First-principles data

[r²SCAN] Y₆IrS₅ (C2/m): net spin moment = 0.00 Bohr magnetons per atom